Calculated properties

We ran RPBE on rescaled r2SCAN geometries on one S atom captured by the Al monovacancy in cubic AlNi<sub>3</sub> (Pm-3m) (S next to 12 Ni) (remark: not checked against measurements; run without spin, though r2SCAN would give the crystal moments) and found that its binding energy of interstitial S to the vacancy (positive if they attract, without zero-point energy) is 2.53 eV and its binding energy of interstitial S to the vacancy (positive if they attract, with zero-point energy from r2SCAN) is 2.59 eV.